| Crystal | Space group | Functional | Remark | Result |
|---|---|---|---|---|
| Nb7Co6 | R-3m | PET-OMat-S (machine-learned potential) | - | atomic volume 14.5 A^3/atom |
| Mo2ZnC | R-3m | HSEsol+SOC | - | atomic volume 13.0 A^3/atom |
| RuAuF6 | R-3m | HSE06 hybrid DFT | doubtful | harmonic mean of the directional hole effective masses 1.940 m0 |
| NbMoW5 | Cm | r2SCAN meta-GGA | - | electronic density of states near the Fermi level (within about 0.2 eV) 0.376 states/eV per atom |